| Compound | Space group | Case | Theory | Remark | Vacuum work function [eV] |
|---|---|---|---|---|---|
| CoSn8(10-10) surface | P-62m, hexagonal | 13.9 Å thin film | r²SCAN+rVV10 | - | 4.4 |
| NbW4Mo | P3m1 | (11-20) surface, 9.0 Å film | MS-B86bl | - | 4.6 |
| TiRh2Si(100) surface | I4/mmm, tetragonal | 3.9 Å thin film | DFT (r2SCAN) | - | 4.1 |
| Ta2Ge | I4/mcm | (101) surface, 6.0 Å film | hybrid DFT (HSE06) | - | 4.0 |
| TaPtSe5 | Cmcm, orthorhombic | freestanding sheet, 2 ML | DFT (r2SCAN) | doubtful | 5.6 |
| TiVCrMn(110) surface | F-43m, cubic | 6.2 Å thin film | DFT (LDA) | doubtful | 4.8 |
| HfCu2In | - | thin (110)-oriented layer, slab thickness of about 9 Å | rev-vdW-DF2 | - | 4.7 |
| ScPt2In(110) surface | Fm-3m, cubic | 11.5 Å thin film | vdW-DF3-opt1 | - | 4.4 |
| Mn2FeCo(100) surface | I-4m2, tetragonal | 6.9 Å thin film | DFT-PBEsol | doubtful | 4.6 |
| CoNi(001) surface | C2/m, monoclinic | 15.1 Å thin film | DFT-PBEsol | - | 5.0 |
| Ba2Pt3Zn6(10-10) surface | P-62m, hexagonal | 13.5 Å thin film | HISS | - | 2.8 |
| Ta4W5 | I4/mmm | (101) surface, 12.1 Å film | DFT-PBEsol | - | 4.0 |
| CrPd3Au(001) surface | C2/c, monoclinic | 9.0 Å thin film | hybrid DFT (HSE06) | not the ground state | 4.8 |
| RuRh4Pt4 | - | thin (100)-oriented layer, ≈8-Å-thick layer with the outermost Pt substituted by Pd, indices in the ordered crystal's lattice basis | HISS | - | 4.3 |
| ScRh6Ga5(010) surface | Cmmm, orthorhombic | 6.4 Å thin film | MS0 | - | 4.8 |
| VFePt2(100) surface | Pmmn, orthorhombic | 6.4 Å thin film | DFT-PBEsol | doubtful | 5.1 |